Calculated properties

Formula & Space group & Functional & Remark & Position of the strongest IR peak (HSE06) [cm-1] \\
\hline
SSi & No. 62 & HSE06+D3 & with a line 97% as strong at 329 cm⁻¹ & 309 \\
Mg$_{3}$O$_{6}$W & No. 148 & HSE06 & with a line 89% as strong at 215 cm⁻¹ & 614 \\
BaLi$_{2}$SnTe$_{4}$ & No. 121 & HSE06 & with a line 87% as strong at 280 cm⁻¹ & 268 \\
Al$_{2}$Cu$_{2}$SeTe$_{3}$ & No. 5 & HSE06 & with a line 92% as strong at 292 cm⁻¹ & 330 \\
AgCuGeTe$_{4}$Zn & No. 82 & HSE06 & with a line 97% as strong at 222 cm⁻¹ & 175 \\